[DFT-r2SCAN] Au₆Hf₂Pt (C2/m, #12): CIE 1976 lightness = 76, CIE 1976 a* coordinate = 1, colour coordinate b* = 1, C* = 2
[DFT-r2SCAN] InPd₃Sn₂ (Cmcm, #63): CIE 1976 lightness = 82, CIE 1976 a* coordinate = 1, colour coordinate b* = 1, C* = 1
[DFT-r2SCAN] AuPd₆Ti₂ (C2/m, #12): CIE 1976 lightness = 83, CIE 1976 a* coordinate = -1, colour coordinate b* = -3, C* = 3
[DFT-r2SCAN] CuGa₃Pr (I4mm, #107): CIE 1976 lightness = 82, CIE 1976 a* coordinate = 0.00, colour coordinate b* = 1, C* = 1
[DFT-r2SCAN] AlCaMgPt₂ (I4̄m2, #119): CIE 1976 lightness = 80, CIE 1976 a* coordinate = 1, colour coordinate b* = 10, C* = 10
[r²SCAN+rVV10] CoNi₂S₆ (C2/m, #12): CIE 1976 lightness = 74, CIE 1976 a* coordinate = 2, colour coordinate b* = 0.00, C* = 2
[r²SCAN+rVV10] Y3Se4 (I4/mmm): CIE 1976 lightness = 50, CIE 1976 a* coordinate = -3, colour coordinate b* = -10, C* = 11
[DFT-r2SCAN] Ir₆Rh₅Zn (Immm, #71): CIE 1976 lightness = 91, CIE 1976 a* coordinate = 0.00, colour coordinate b* = 2, C* = 2